Calculated properties

amorphous-phase InGaZnO4, O atom (bonded to 3 In; 2.92 Å from the defect) at interstitial H (charge +1; as a hydroxyl; nearest metals Ga at 2.5 Å, In at 2.7 Å, In at 2.8 Å, Ga at 3.1 Å and In at 3.1 Å) | r²SCAN (remark: not checked against measurements; a learned potential made the glass; without the cell's charged background, about 0.2 eV higher per unit of positive charge; with the core hole its sign may differ) | initial-state O 1s core-level shift (CLS) from the mean O binding energy in the defect-free film: -0.27 eV | initial-state O 1s core-level binding energy shift relative to the same atom in the defect-free structure: 0.11 eV